Simulation summary

Within DD-PBE0, O_i in a-InGaZnO4 (quench rate 270 K/ps) (at a site where it rests at charge 0 as a peroxide ion, with O bonded to Zn at 1.94 Å, Zn at 1.98 Å, and O bonded to Zn at 1.93 Å, In at 2.15 Å) (remark: a learned potential made the glass; not checked against measurements, and a related check on crystals missed; a single hole may be bound too weakly; one site in one model) is found to have a (0/-) thermodynamic transition level below the conduction band edge of 1.07 eV, a (-/2-) thermodynamic transition level below the conduction band edge of 1.13 eV, a (0/-) thermodynamic transition level above the valence band edge of 2.27 eV and a (-/2-) thermodynamic transition level above the valence band edge of 2.21 eV.
Within TASK on r2SCAN+rVV10 geometries, a slab of Pca2_1 Hf0.5Zr0.5O2(001) in contact on both sides with the Si face of short-circuited CoSi2(001) electrodes (8 cation planes thick, ordered alloy, fluorite-type CoSi2 strained to fit the film, abrupt single-domain model, polarization counted from cubic fluorite, with 1 O removed for each outermost cation at its top interface, at the top electrode) (remark: the same calculation in r2SCAN+rVV10 missed its lab check; the electrode is strained by up to 5.1%; includes any change in the interface's bonding) is found to have a change in electron Schottky barrier height on polarization reversal (P away from minus toward the electrode) of 1.47 eV.
gas-phase dissociative attachment (e + Co(SiCl3)(CO)3 → CO + Co(SiCl3)(CO)2⁻) was studied in r2SCAN-D4//ωB97X-D3(BJ) (remark: not checked against measurements; the double hybrid and the other functionals disagree), where its 0 K thermochemical threshold energy equals -0.84 eV.
Within r2SCAN+rVV10, the reaction [C2H5S]* + HfCl4 → Cl* + [C2H5S]HfCl3 at a full inhibitor layer of ethanethiol (bound by EtSH → C2H5S* + ½ H2; 6.3 per nm²) on Ru (0001), bare (1.57 nm² cell) (remark: not checked against measurements; from a constrained structure, not a true saddle) is found to have a transition-state energy referenced to the reactants at infinite separation of 1.24 eV and an Ea from the adsorbed state of 1.65 eV.